First-principles data

In5AlP5Sb (P3m1) (+1% uniaxial strain along [1-100]) was studied in HSE06 hybrid DFT, where its theoretical energy band gap equals 0.28 eV.
Co2Ag2Ir3 (Cm) (+1.6% biaxial strain in the (001) plane, other dimensions held) was studied in HSE06 hybrid DFT (remark: doubtful: the cell isn't fully relaxed), where its theoretical energy band gap equals 0.00 eV.
RhCuSn3 (I4mm) (on the lattice of RhCuAl3) was studied in DFT-LDA, where its theoretical energy band gap equals 0.00 eV.
Within WC, V3PdN (Pm-3m) is found to have a theoretical energy band gap of 0.00 eV.
Ru3Ni2 (R-3m) (on the lattice of Co3Ni2) was studied in PBEsol+DMFT, where its theoretical energy band gap equals 0.00 eV.
Within DFT-LDA, Hf3Ir2PdZnIn2 (Amm2) is found to have a theoretical energy band gap of 0.00 eV.
Mo2IrAg2Pt3 (Pmm2) (-3% uniaxial strain along [001]) was studied in HSE06 hybrid DFT, where its theoretical energy band gap equals 0.00 eV.
Within r2SCAN meta-GGA, In2Ga5P5Sb2 (R3m) (at 1 GPa) is found to have a theoretical energy band gap of 0.00 eV.
Sb2Si3S9 (P63/m) (-1% biaxial strain in the (0001) plane) was studied in HSE06+D3(BJ), where its theoretical energy band gap equals 2.85 eV.
Within GAM, PbSn4Se5 (C2/m) (-1.2% biaxial strain in the (001) plane) is found to have a theoretical energy band gap of 0.00 eV.
Fe3Ir2PdNi6 (Pmm2) (+2.4% biaxial strain in the (001) plane) was studied in PBEsol+DMFT, where its theoretical energy band gap equals 0.00 eV.
Within GAM, BaVO2H (P4/mmm) is found to have a theoretical energy band gap of 0.00 eV.
La6In2SnGe (F222) was studied in HSE12, where its theoretical energy band gap equals 0.00 eV.
Within HSE06 hybrid DFT, AlB2-type tantalum diboride (P6/mmm) (+3% biaxial strain in the (10-10) plane) is found to have a theoretical energy band gap of 0.00 eV. Measurements on unstrained TaB2 (P6/mmm) find a band gap of 0 eV (metallic, no gap).
Mo2Br7Cl (Cm) was studied in HSE06 hybrid DFT, where its theoretical energy band gap equals 0.36 eV.
IrAsTe (Pca21) was studied in WC, where its theoretical energy band gap equals 0.68 eV.
MgIrZn2O6 (R3) (at 10 GPa) was studied in DFT-LDA, where its theoretical energy band gap equals 0.00 eV.
CsScCdCl6 (P312) was studied in HSE06 hybrid DFT, where its theoretical energy band gap equals 5.21 eV.
AlIn3Se4 (Cm) (P1 order with 0% unlike pairs) was studied in HSE06+D3 (remark: doubtful: a label or description may not fit the structure that was computed), where its theoretical energy band gap equals 1.53 eV.
MgInSnBi (P4mm) was studied in DFT (PBEsol), where its theoretical energy band gap equals 0.00 eV.
K4Li2AlGaP4 (I222) (at 4 GPa) was studied in PBE0, where its theoretical energy band gap equals 3.38 eV.
Ti3NbSiC2 (Cmcm) was studied in DFT (PBEsol), where its theoretical energy band gap equals 0.00 eV.
C14H8Hg2I4S6 (P-1) (+0.75% biaxial strain in the (001) plane) was studied in r2SCAN meta-GGA, where its theoretical energy band gap equals 2.11 eV.
Within DFT (PBEsol), V2Fe2PtNi3 (I4mm) is found to have a theoretical energy band gap of 0.00 eV.